First-principles data

Calculations on hexagonal intermetallic Ir2Cu3Al3 in P-62m, no. 189 with optB88-vdW yield an enthalpy of formation of -0.47 eV per atom.
With vdW-DF2, we obtain for trigonal SrSnSeO6 in P312, no. 149 an elastic Debye temperature θ_D of 410.2 K.
Calculations on cubic intermetallic HfAgZn2 in F-43m, no. 216 with PET-OMat-S (machine-learned potential) yield a volume of 17.0 A^3/atom.
Calculations on monoclinic potassium sodium nitride KNa2N9 in C2/m, no. 12 with HSE06 hybrid DFT yield a calculated energy band gap of 5.47 eV.
With HSE06 hybrid DFT, we obtain for orthorhombic intermetallic Ti2Al3 in Fdd2, no. 43 a calculated energy band gap of 0.00 eV.
Calculations on tetragonal MgGeP2 in I-42d, no. 122 ((100) plane strained biaxially by +2%, remaining dimensions unchanged) with r2SCAN meta-GGA (remark: without LO-TO splitting) yield a highest optical phonon frequency at Γ of 369 cm⁻¹.
Calculations on Mo3Sb in Pm-3n with WC yield an enthalpy of formation of 0.13 eV per atom.
With HSE06 hybrid DFT, we obtain for K2AuCl4 in P4/mmm a C44 of 5.26 GPa, a highest Γ-point phonon frequency of the simulation cell of 275.3 cm⁻¹, a ν_H of 0.271, an aggregate compressional wave velocity V_P of 2.559 km/s, an aggregate shear-wave velocity V_S of 1.433 km/s and an elastic Debye temperature θ_D of 151.5 K.